Q: What does r2SCAN+U give for CoFeO(PO₄) (C2/c)?
A: The heat of formation is -2.01 eV/atom.

Q: What does DFT-PBE give for CsNi₃Se₂S₂ (P-3m1)?
A: The atomic volume is 25.9 A^3/atom.

Task: estimate the r2SCAN+rVV10 result for Cs₂KInBr₆ (Fm-3m).
Answer: calculated density 4.00 g cm⁻³ and cohesive energy E_c 3.06 eV/atom

Q: What does r2SCAN+U give for Cr2NbO6 (P21)?
A: The largest site-resolved magnetic moment is 2.16 μ_B, the volume magnetization μ_0M is 0.62 T and the energy by which FM order is favored over the best competing order is 3.6 meV per magnetic atom.